compound & case & functional & remark & bond strength (BDE, 0 K) [eV] \\
\hline
removal of one iodine atom from an isolated ScI₂ molecule to leave ScI & - & B2GP-PLYP-D3(BJ)//ωB97X-D3(BJ) & not checked against measurements; a ground state's spin is unsure & 3.72 \\
unimolecular gas-phase decomposition of Si(CF₃) to Si + CF₃ & - & B2GP-PLYP-D3(BJ)//ωB97X-D3(BJ) & not checked against measurements & 2.75 \\
gas-phase TaCl₄(OSiH₃) fragmentation yielding TaCl₄ and SiH₃O & - & PBE0-D3(BJ)//ωB97X-D3(BJ) & not checked against measurements & 4.61 \\
removal of one bromine atom from an isolated OsBr₄ molecule to leave OsBr₃ & - & r²SCAN-D4//ωB97X-D3(BJ) & not checked against measurements; a ground state's spin is unsure & 2.75 \\
removal of one chlorine atom from an isolated BHCl₂ molecule to leave BHCl & - & PBE0-D3(BJ)//ωB97X-D3(BJ) & not checked against measurements & 5.17 \\
the gas-phase dissociation Mg(OH)(OiPr) → Mg(OiPr) + OH & - & r²SCAN-D4//ωB97X-D3(BJ) & not checked against measurements & 4.42 \\
gas-phase dissociation ZrCl3(StBu) → ZrCl3 + StBu & - & B2GP-PLYP-D3(BJ)//ωB97X-D3(BJ) & not checked against measurements & 3.79 \\
WI → W + I (gas phase) & - & ωB97M-V//ωB97X-D3(BJ) & not checked against measurements; includes a large, rough spin-orbit shift; a ground state's spin is unsure & 2.87 \\
gas-phase dissociation InMe(nBu) → InMe + nBu & - & B2GP-PLYP-D3(BJ)//ωB97X-D3(BJ) & not checked against measurements & 0.87 \\
gas-phase dissociation AlEtCl → AlCl + C2H5 & - & ωB97M-V//ωB97X-D3(BJ) & not checked against measurements & 1.09 \\
gas-phase dissociation MoMeCl4 → MoMeCl3 + Cl & - & B2GP-PLYP-D3(BJ)//ωB97X-D3(BJ) & not checked against measurements & 2.24 \\
the gas-phase dissociation Al(CH2SiMe3)Cl2 → AlCl2 + CH2SiMe3 & - & PBE0-D3(BJ)//ωB97X-D3(BJ) & not checked against measurements & 3.54 \\
removal of one chlorine atom from an isolated InCl(OH)₂ molecule to leave In(OH)₂ & - & B2GP-PLYP-D3(BJ)//ωB97X-D3(BJ) & not checked against measurements & 3.71 \\
the gas-phase dissociation TeOF → TeO + F & - & PBE0-D3(BJ)//ωB97X-D3(BJ) & not checked against measurements & 3.60 \\
removal of one oxygen atom from an isolated SeO₂F molecule to leave SeOF & - & r²SCAN-D4//ωB97X-D3(BJ) & not checked against measurements & 2.72 \\
removal of one bromine atom from an isolated CH₂Br₂ molecule to leave CH₂Br & - & r²SCAN-D4//ωB97X-D3(BJ) & not checked against measurements & 2.62 \\
gas-phase W(CO)(NO) fragmentation yielding W(NO) and CO & - & r²SCAN-D4//ωB97X-D3(BJ) & not checked against measurements; a ground state's spin is unsure & 1.95 \\
removal of one chlorine atom from an isolated POCl₂ molecule to leave POCl & - & PBE0-D3(BJ)//ωB97X-D3(BJ) & not checked against measurements & 1.87 \\
gas-phase dissociation SnMe2(OH)2 → SnMe(OH)2 + CH3 & - & CCSD(T)//ωB97X-D3(BJ) & not checked against measurements & 2.95 \\
the gas-phase dissociation TiH3Cl → TiH3 + Cl & - & CCSD(T)//ωB97X-D3(BJ) & not checked against measurements & 4.56 \\
gas-phase dissociation InH2(NHtBu) → InH(NHtBu) + H & - & CCSD(T)//ωB97X-D3(BJ) & not checked against measurements & 3.06 \\
removal of one hydrogen atom from an isolated SeH(NCO) molecule to leave Se(NCO) & - & ωB97M-V//ωB97X-D3(BJ) & not checked against measurements & 2.95 \\
gas-phase dissociation InBr3(NCMe) → InBr3 + MeCN & NCMe: acetonitrile & r²SCAN-D4//ωB97X-D3(BJ) & not checked against measurements & 0.86 \\
the gas-phase dissociation MoOF → MoO + F & - & r²SCAN-D4//ωB97X-D3(BJ) & not checked against measurements & 6.00 \\